With DFT-PBEsol, we obtain for Ga3AlN3As (Pm) (remark: without LO-TO splitting) a highest zone-center phonon frequency of 617 cm-1.
Calculations on ZrTiNb2N4 (Pmm2) with DFT-PBEsol (remark: without LO-TO splitting) yield a highest zone-center phonon frequency of 688 cm-1.